First-principles data

Formula	Symmetry	Functional	Calculated bandgap energy [eV]
Ba8P4SO	C2/m	HISS+SOC	1.95
ordered Sn0.125Ge0.25Si0.625	P3m1	DFT (PBEsol)	0.00